PNbO<sub>4</sub> (C2/c, #15) | LAK | optical transition energy (median): 6.831 eV
AlSb (Pa-3) | PBEsol | E<sub>form</sub>: -0.03 eV atom⁻¹ [lab value: AlSb (F-43m): formation enthalpy -12.034 kcal/mol, or -0.26092 eV/atom (298 K)]
Nb<sub>2</sub>Co<sub>3</sub>Cu (R-3m, #166), biaxially strained by +1% in the (10-10) plane | PBEsol | N(E) within ~0.2 eV of E<sub>F</sub>: 1.398 states/eV per atom | strain energy: 3.417 meV/atom | average in-plane stress (σ<sub>xx</sub> + σ<sub>yy</sub>)/2 (tensile > 0): 4.290 GPa
Fe<sub>2</sub>Pd<sub>2</sub>Ni<sub>5</sub> (C2/m, #12), +3% (010) biaxial strain, out-of-plane dimension fixed | HSE06 | magnetization M: 1.29 μB per atom